Calculated properties

We ran r2SCAN on Au4In7Bi (P-43m, #215) and found that its shear modulus is 20 GPa and its Young's modulus is 56 GPa.